Simulation summary

Na₂IrO₆H₆ [P1̄]
functional: r2SCAN+rVV10
shear modulus: 21.1 GPa
Young's modulus: 53.2 GPa
Poisson ratio: 0.26
density: 4.25 g/cm³
hydrostatic bulk modulus: 36.8 GPa
universal anisotropy index: 0.56